DFT results

Formula & Space group & Functional & Electronic density of states near the Fermi level (within about 0.2 eV) [states/eV per atom] & Relative energy E_rel vs. the MoSi₂-type polymorph [meV/atom] \\
\hline
TaSi₂ & Fm3̄m, #225 & PBEsol & 0.718 & 896.0 \\